First-principles data

compound	space group	system	theory	remark	result
RhCu5	Cmmm	+1.8% shear strain between [100] and [001]	r²SCAN	-	frequency of the lowest Γ-point optical mode (negative values denote imaginary frequencies) 143.8 cm^-1
Ga$_2$AlBN$_4$	P$\bar{4}$2m	-	PET-OMAD-S (machine-learned potential)	-	elastic stiffness coefficient c$_{44}$ 177.6 GPa; Voigt-Reuss-Hill Poisson ratio ν$_{VRH}$ 0.244; empirical Vickers hardness estimate 20.66 GPa; polycrystalline P-wave velocity 8.940 km s⁻¹; speed of sound (shear waves, polycrystal) 5.205 km s⁻¹; Debye temperature from elastic constants 809.3 K
AuAgCu2	I4/mmm	-	r²SCAN	-	density of states within about 0.2 eV of the Fermi energy 0.277 states/eV per atom; average electron speed at the Fermi level 11.69 10⁵ m/s; directionally averaged bare plasma frequency 8.515 eV; in-plane Drude plasma frequency 8.478 eV; Drude plasma energy ħω_p along the c axis 8.590 eV; bulk resistivity × MFP, directional mean 8.288 10⁻¹⁶ Ω m²
Sc3ZnAl2	P4/mmm	+1.5% biaxial strain in the (110) plane	r²SCAN	-	lattice parameter along the a axis 3.328 Å; unit cell dimension c 10.53 Å; D$_{calc}$ 3.620 g cm⁻³; mean nearest-neighbor separation 2.902 Å; smallest first-neighbour distance of zinc 2.865 Å; d$_{max}$ from Zn to its first coordination shell 2.905 Å
La$_2$Ni$_3$Ge	P$\bar{6}$m2	(0001) biaxial strain, ε = -1%	MS0	-	density of states within about 0.2 eV of the Fermi energy 0.685 states/eV per atom; energy difference ΔE with respect to the unstrained lattice 2.091 meV atom⁻¹; average in-plane normal stress (+ tensile, − compressive) -1.909 GPa
Cs$_2$RbTlCl$_4$	I4/mmm	+2% strain applied along the [001] axis	SCAN+rVV10	-	average volume per atom 38.3 Å^3/atom
ordered Cd$_{0.2}$Hg$_{0.4}$Zn$_{0.4}$Se	I$\bar{4}$m2	(001) biaxial strain, ε = +2%	r²SCAN	-	lattice strain perpendicular to the (001) planes -2.721 %
Ti$_4$CoIrAl$_4$	P$\bar{1}$	-	PBEsol	doubtful: it relaxed to a cell whose proportions differ from the given one's by over 8%	bulk modulus 138 GPa